First-principles data

compound; system; functional; remark; 0 K thermochemical limit for the reaction [eV]
gas-phase dissociative electron attachment e⁻ + AuCl(CNMe) → Au(CNMe) + Cl⁻; CNMe: methyl isocyanide; CCSD(T)//ωB97X-D3(BJ); not checked against measurements; 1.21